Relaxed structures from a DFT study of NH2NH adsorbed on Ru(0001) precovered with 9.8 CO per nm²

They can include metastable forms and reference structures, such as a clean host or a free molecule. Learned potentials proposed many of the starting structures, and made any amorphous part.

A slab (C10H3N2O10Ru64), relaxed in rev-vdW-DF2 with the first 32 atoms held:
89
Lattice="10.8425 0 0 -5.4212 9.3898 0 0 0 22.5" pbc="T T F"
Ru 0 1.565 6
Ru 2.711 1.565 6
Ru 5.421 1.565 6
Ru 8.132 1.565 6
Ru -1.355 3.912 6
Ru 1.355 3.912 6
Ru 4.066 3.912 6
Ru 6.777 3.912 6
Ru -2.711 6.26 6
Ru 0 6.26 6
Ru 2.711 6.26 6
Ru 5.421 6.26 6
Ru -4.066 8.607 6
Ru -1.355 8.607 6
Ru 1.355 8.607 6
Ru 4.066 8.607 6
Ru 1.355 0.783 8.138
Ru 4.066 0.783 8.138
Ru 6.777 0.783 8.138
Ru 9.487 0.783 8.138
Ru 0 3.13 8.138
Ru 2.711 3.13 8.138
Ru 5.421 3.13 8.138
Ru 8.132 3.13 8.138
Ru -1.355 5.477 8.138
Ru 1.355 5.477 8.138
Ru 4.066 5.477 8.138
Ru 6.777 5.477 8.138
Ru -2.711 7.825 8.138
Ru 0 7.825 8.138
Ru 2.711 7.825 8.138
Ru 5.421 7.825 8.138
Ru -1.36 3.894 10.24
Ru 4.082 3.895 10.241
Ru 6.783 3.894 10.248
Ru -2.694 6.264 10.233
Ru 5.413 6.265 10.235
Ru -1.352 8.591 10.239
Ru 1.362 8.613 10.235
Ru 4.073 8.591 10.24
Ru 0.014 1.567 10.253
Ru 2.706 1.569 10.254
Ru 5.443 1.561 10.25
Ru 8.119 1.562 10.251
Ru 1.362 3.897 10.259
Ru 0.002 6.262 10.266
Ru 2.72 6.259 10.263
Ru -4.057 8.605 10.266
Ru 1.355 0.768 12.347
Ru 1.36 5.466 12.319
Ru 6.779 5.492 12.333
Ru 4.056 0.778 12.354
Ru 6.777 0.794 12.404
Ru 9.503 0.777 12.356
Ru 0.056 3.126 12.428
Ru 2.657 3.125 12.426
Ru 5.451 3.109 12.423
Ru 8.112 3.11 12.423
Ru -1.366 5.509 12.403
Ru 4.083 5.51 12.406
Ru -2.695 7.815 12.402
Ru -0.026 7.817 12.421
Ru 2.742 7.815 12.425
Ru 5.413 7.816 12.396
C -1.468 3.936 13.845
C 4.199 3.941 13.846
C -4.046 8.577 13.824
C -1.157 6.924 13.948
C 1.369 8.5 13.873
C 6.775 2.433 13.952
N 1.359 3.38 14.04
C 3.845 6.906 13.955
C 4.032 0.816 14.269
C 9.528 0.813 14.27
C 6.781 5.536 14.258
N 1.358 4.782 14.406
H 1.362 2.775 14.875
O -1.363 3.934 15.036
O 4.082 3.93 15.035
H 0.514 4.995 14.963
H 2.201 4.995 14.965
O -4.066 8.7 15.007
O 6.782 2.363 15.128
O -1.201 6.937 15.129
O 3.903 6.925 15.134
O 1.356 8.576 15.056
O 4.014 0.842 15.418
O 9.547 0.837 15.419
O 6.781 5.558 15.405

A slab (C10H3N2O10Ru64), relaxed in rev-vdW-DF2 with the first 32 atoms held:
89
Lattice="10.8425 0 0 -5.4212 9.3898 0 0 0 22.5" pbc="T T F"
Ru 0 1.565 6
Ru 2.711 1.565 6
Ru 5.421 1.565 6
Ru 8.132 1.565 6
Ru -1.355 3.912 6
Ru 1.355 3.912 6
Ru 4.066 3.912 6
Ru 6.777 3.912 6
Ru -2.711 6.26 6
Ru 0 6.26 6
Ru 2.711 6.26 6
Ru 5.421 6.26 6
Ru -4.066 8.607 6
Ru -1.355 8.607 6
Ru 1.355 8.607 6
Ru 4.066 8.607 6
Ru 1.355 0.783 8.138
Ru 4.066 0.783 8.138
Ru 6.777 0.783 8.138
Ru 9.487 0.783 8.138
Ru 0 3.13 8.138
Ru 2.711 3.13 8.138
Ru 5.421 3.13 8.138
Ru 8.132 3.13 8.138
Ru -1.355 5.477 8.138
Ru 1.355 5.477 8.138
Ru 4.066 5.477 8.138
Ru 6.777 5.477 8.138
Ru -2.711 7.825 8.138
Ru 0 7.825 8.138
Ru 2.711 7.825 8.138
Ru 5.421 7.825 8.138
Ru 0.014 1.549 10.249
Ru 5.416 1.546 10.249
Ru 2.72 1.568 10.228
Ru 8.139 1.562 10.245
Ru 1.373 3.904 10.24
Ru 4.061 3.904 10.241
Ru 0.007 6.249 10.224
Ru 5.425 6.255 10.223
Ru -4.072 8.611 10.242
Ru -1.34 8.616 10.241
Ru -1.363 3.912 10.262
Ru 6.794 3.91 10.258
Ru -2.702 6.241 10.251
Ru 2.713 6.246 10.266
Ru 1.343 8.605 10.261
Ru 4.093 8.605 10.263
Ru 8.143 3.165 12.349
Ru -2.71 7.808 12.346
Ru 2.718 7.825 12.307
Ru 9.445 0.743 12.447
Ru 1.335 0.753 12.419
Ru 4.09 0.755 12.425
Ru 6.836 0.754 12.419
Ru -0.011 3.123 12.363
Ru 2.717 3.143 12.386
Ru 5.436 3.109 12.359
Ru 1.37 5.445 12.424
Ru 4.052 5.444 12.417
Ru -1.366 5.457 12.404
Ru 6.787 5.465 12.426
Ru -0.013 7.835 12.408
Ru 5.442 7.829 12.382
C 0.137 0.07 13.913
C 2.725 1.522 13.861
C 8.073 4.738 13.904
C 5.36 6.234 13.863
C 0.154 6.328 13.877
C -0.186 9.309 13.924
N 8.123 0.465 14.042
C 2.721 4.916 13.953
C 5.478 3.04 14.271
C -0.047 3.112 14.275
C -2.732 7.771 14.269
N 2.714 8.452 14.407
H 8.125 1.073 14.874
O 2.711 1.618 15.042
O 5.352 6.323 15.048
H 1.874 8.224 14.963
H 3.561 8.235 14.957
O 8.125 4.586 15.076
O 2.723 4.833 15.129
O 0.082 6.316 15.062
O -0.038 9.329 15.102
O -5.408 9.383 15.093
O 5.507 3.005 15.42
O -0.072 3.102 15.424
O -2.744 7.753 15.416

A slab (C10H3N2O10Ru64), relaxed in rev-vdW-DF2 with the first 32 atoms held:
89
Lattice="10.8425 0 0 -5.4212 9.3898 0 0 0 22.5" pbc="T T F"
Ru 0 1.565 6
Ru 2.711 1.565 6
Ru 5.421 1.565 6
Ru 8.132 1.565 6
Ru -1.355 3.912 6
Ru 1.355 3.912 6
Ru 4.066 3.912 6
Ru 6.777 3.912 6
Ru -2.711 6.26 6
Ru 0 6.26 6
Ru 2.711 6.26 6
Ru 5.421 6.26 6
Ru -4.066 8.607 6
Ru -1.355 8.607 6
Ru 1.355 8.607 6
Ru 4.066 8.607 6
Ru 1.355 0.783 8.138
Ru 4.066 0.783 8.138
Ru 6.777 0.783 8.138
Ru 9.487 0.783 8.138
Ru 0 3.13 8.138
Ru 2.711 3.13 8.138
Ru 5.421 3.13 8.138
Ru 8.132 3.13 8.138
Ru -1.355 5.477 8.138
Ru 1.355 5.477 8.138
Ru 4.066 5.477 8.138
Ru 6.777 5.477 8.138
Ru -2.711 7.825 8.138
Ru 0 7.825 8.138
Ru 2.711 7.825 8.138
Ru 5.421 7.825 8.138
Ru 8.125 1.571 10.24
Ru 4.065 3.924 10.242
Ru 6.783 3.895 10.233
Ru -2.692 6.263 10.233
Ru -0.009 6.263 10.24
Ru 5.411 6.266 10.25
Ru -4.077 8.602 10.242
Ru 1.369 8.599 10.232
Ru 0.015 1.563 10.251
Ru 2.705 1.568 10.264
Ru 5.431 1.561 10.264
Ru -1.351 3.91 10.267
Ru 1.364 3.901 10.251
Ru 2.723 6.271 10.251
Ru -1.347 8.601 10.264
Ru 4.063 8.591 10.25
Ru 4.06 0.786 12.324
Ru -0.011 3.137 12.347
Ru 6.79 5.469 12.332
Ru 1.381 0.832 12.422
Ru 6.786 0.808 12.418
Ru 9.496 0.796 12.353
Ru 2.68 3.083 12.422
Ru 5.458 3.124 12.406
Ru 8.122 3.122 12.4
Ru -1.353 5.489 12.399
Ru 1.348 5.463 12.354
Ru 4.067 5.507 12.424
Ru -2.687 7.796 12.407
Ru -0.017 7.804 12.419
Ru 2.727 7.816 12.412
Ru 5.396 7.81 12.424
C -1.36 3.916 13.823
C 4.177 3.997 13.846
C -4.082 8.466 13.847
C 1.305 8.636 13.87
N 2.248 1.832 14.038
C 6.549 2.225 13.951
C 4.098 7.023 13.953
C -1.365 7.301 13.951
C 9.55 0.802 14.268
C 1.369 5.413 14.268
C 6.829 5.446 14.256
N 3.461 1.133 14.409
H 1.721 2.137 14.871
H 3.224 0.296 14.967
H 4.066 1.757 14.967
O -1.278 3.868 15.008
O 4.095 3.911 15.034
O -4.051 8.582 15.035
O 6.599 2.254 15.131
O 4.071 7.039 15.131
O -1.364 7.243 15.132
O 1.338 8.617 15.054
O 9.585 0.808 15.417
O 1.382 5.379 15.417
O 6.847 5.435 15.403

A slab (C10H3N2O10Ru64), relaxed in rev-vdW-DF2 with the first 32 atoms held:
89
Lattice="10.8425 0 0 -5.4212 9.3898 0 0 0 22.5" pbc="T T F"
Ru 0 1.565 6
Ru 2.711 1.565 6
Ru 5.421 1.565 6
Ru 8.132 1.565 6
Ru -1.355 3.912 6
Ru 1.355 3.912 6
Ru 4.066 3.912 6
Ru 6.777 3.912 6
Ru -2.711 6.26 6
Ru 0 6.26 6
Ru 2.711 6.26 6
Ru 5.421 6.26 6
Ru -4.066 8.607 6
Ru -1.355 8.607 6
Ru 1.355 8.607 6
Ru 4.066 8.607 6
Ru 1.355 0.783 8.138
Ru 4.066 0.783 8.138
Ru 6.777 0.783 8.138
Ru 9.487 0.783 8.138
Ru 0 3.13 8.138
Ru 2.711 3.13 8.138
Ru 5.421 3.13 8.138
Ru 8.132 3.13 8.138
Ru -1.355 5.477 8.138
Ru 1.355 5.477 8.138
Ru 4.066 5.477 8.138
Ru 6.777 5.477 8.138
Ru -2.711 7.825 8.138
Ru 0 7.825 8.138
Ru 2.711 7.825 8.138
Ru 5.421 7.825 8.138
Ru 2.715 1.56 10.224
Ru 8.139 1.554 10.224
Ru 4.06 3.916 10.242
Ru 6.792 3.92 10.241
Ru -2.716 6.241 10.249
Ru 2.725 6.244 10.25
Ru 0.007 6.256 10.244
Ru 5.431 6.262 10.228
Ru -4.071 8.598 10.241
Ru 4.084 8.599 10.24
Ru 5.43 1.546 10.25
Ru 0.002 1.551 10.267
Ru -1.368 3.91 10.261
Ru 1.382 3.91 10.264
Ru -1.338 8.605 10.258
Ru 1.347 8.606 10.262
Ru 0.008 3.131 12.307
Ru 5.422 3.112 12.345
Ru 0.011 7.859 12.35
Ru 1.341 0.748 12.417
Ru 9.502 0.749 12.424
Ru 4.078 0.769 12.427
Ru 6.766 0.761 12.404
Ru 2.731 3.132 12.38
Ru 8.119 3.14 12.406
Ru -1.295 5.448 12.42
Ru 4.045 5.448 12.419
Ru 6.801 5.449 12.425
Ru -2.696 7.804 12.36
Ru 2.701 7.819 12.363
Ru 5.428 7.837 12.385
Ru 1.314 5.435 12.452
C 5.36 0.041 13.905
C 2.653 1.537 13.861
C 8.281 1.633 13.875
C 7.946 4.617 13.924
C 2.84 4.782 13.914
C 5.435 6.213 13.86
C 0.009 0.236 13.955
N -0.01 5.16 14.043
C 5.398 3.077 14.268
C -2.661 7.738 14.271
C 2.67 7.816 14.275
N 0.002 3.757 14.407
H -0.006 5.767 14.876
O 2.644 1.633 15.046
H -0.838 3.528 14.963
H 0.849 3.541 14.959
O 5.42 6.315 15.04
O 0.012 0.152 15.131
O 8.207 1.623 15.06
O 8.095 4.633 15.102
O 2.722 4.696 15.093
O -0.008 9.277 15.076
O 5.385 3.059 15.415
O -2.635 7.707 15.421
O 2.648 7.811 15.425

A slab (C10H3N2O10Ru64), relaxed in rev-vdW-DF2 with the first 32 atoms held:
89
Lattice="10.8425 0 0 -5.4212 9.3898 0 0 0 22.5" pbc="T T F"
Ru 0 1.565 6
Ru 2.711 1.565 6
Ru 5.421 1.565 6
Ru 8.132 1.565 6
Ru -1.355 3.912 6
Ru 1.355 3.912 6
Ru 4.066 3.912 6
Ru 6.777 3.912 6
Ru -2.711 6.26 6
Ru 0 6.26 6
Ru 2.711 6.26 6
Ru 5.421 6.26 6
Ru -4.066 8.607 6
Ru -1.355 8.607 6
Ru 1.355 8.607 6
Ru 4.066 8.607 6
Ru 1.355 0.783 8.138
Ru 4.066 0.783 8.138
Ru 6.777 0.783 8.138
Ru 9.487 0.783 8.138
Ru 0 3.13 8.138
Ru 2.711 3.13 8.138
Ru 5.421 3.13 8.138
Ru 8.132 3.13 8.138
Ru -1.355 5.477 8.138
Ru 1.355 5.477 8.138
Ru 4.066 5.477 8.138
Ru 6.777 5.477 8.138
Ru -2.711 7.825 8.138
Ru 0 7.825 8.138
Ru 2.711 7.825 8.138
Ru 5.421 7.825 8.138
Ru 0.021 1.561 10.25
Ru 2.704 1.568 10.242
Ru -1.349 3.908 10.244
Ru 4.073 3.911 10.224
Ru -2.697 6.274 10.249
Ru 5.427 6.268 10.242
Ru -4.063 8.598 10.228
Ru -1.354 8.59 10.241
Ru 1.368 8.606 10.224
Ru 4.082 8.596 10.24
Ru 5.442 1.567 10.25
Ru 8.129 1.572 10.262
Ru 1.371 3.89 10.263
Ru 6.787 3.898 10.258
Ru -0.004 6.272 10.261
Ru 2.724 6.264 10.266
Ru 4.082 0.79 12.346
Ru 8.107 3.103 12.35
Ru 1.359 5.47 12.306
Ru 1.37 0.815 12.419
Ru 6.79 0.802 12.403
Ru 9.488 0.795 12.363
Ru 2.718 3.11 12.382
Ru 5.439 3.127 12.427
Ru 0.015 3.187 12.449
Ru -1.3 5.439 12.419
Ru 4.089 5.506 12.417
Ru 6.802 5.474 12.36
Ru -2.674 7.818 12.425
Ru -0.015 7.831 12.407
Ru 2.747 7.828 12.424
Ru 5.414 7.812 12.386
C 1.365 2.196 13.913
C 6.711 2.384 13.905
C 4.058 3.975 13.862
C -1.379 7.243 13.924
C 1.373 8.438 13.876
C -4.02 8.618 13.861
N -0.407 4.47 14.043
C 3.878 6.923 13.953
C 4.106 0.827 14.269
C 9.479 0.833 14.275
C 6.884 5.473 14.271
N 0.813 5.162 14.407
H -0.932 4.164 14.876
O 3.975 3.939 15.047
H 1.425 4.538 14.959
H 0.59 6.005 14.963
O -4.112 8.582 15.041
O 1.371 2.338 15.093
O 6.869 2.41 15.077
O 3.951 6.962 15.129
O -1.321 7.105 15.102
O 1.347 8.509 15.061
O 4.117 0.846 15.416
O 9.474 0.86 15.425
O 6.929 5.463 15.42
